First-principles data

Within DFT (LDA), BiGaO₃ (#148) is found to have a lowest optical-branch frequency at the BZ center (negative for an imaginary mode) of 103.1 1/cm.

CrSi2 (Fddd) (+1% biaxial strain in the (001) plane) was studied in PET-OMat-S (machine-learned potential), where its lowest optical-branch frequency at the BZ center (negative for an imaginary mode) equals 182.8 1/cm.